With r2SCAN+rVV10, we obtain for bis(tert-butylimido)bis(dimethylamido)molybdenum adsorbed on a full inhibitor layer of bis(dimethylamino)dimethylsilane (bound by SiMe2(NMe2)2 → SiC6H17N2* + ½ H2; 2.0 per nm²), less one molecule per cell, on clean (110) surface of molybdenum (1.54 nm² supercell) (remark: the inhibitors move aside, over an unknown barrier) a shortest distance from the molecule's Mo to the surface's Mo of 3.02 Å, a shortest distance from the molecule's N to the surface's Mo of 2.04 Å, a height of the precursor's Mo above the undisturbed layer's top heavy atom of -1.7 Å and a net Bader charge of the adsorbed molecule of -0.74 e.